DFT results

trigonal Hf3S4Te2 (P3m1); rev-vdW-DF2; N(E) within ~0.4 eV of E_F: 0.216 states/eV per atom